At the r2SCAN on HSE06 geometries level, Li at the Zn position next to Ag at the Zn position in wurtzite zinc oxide (charge state 0, S = 1, approximately Cs symmetry) shows a sum of Ag atomic spin populations of 0.53 electrons, a sum of Li atomic spin populations of 0.00 electrons, a sum of O atomic spin populations of 1.34 electrons and a sum of Zn atomic spin populations of 0.12 electrons.